Calculations on BiTaTe2 in P1 with r²SCAN+rVV10 yield a mean Bader charge (Bi) of 0.21 e, a mean Bader charge (Ta) of 1.06 e and a mean Bader charge (Te) of -0.64 e.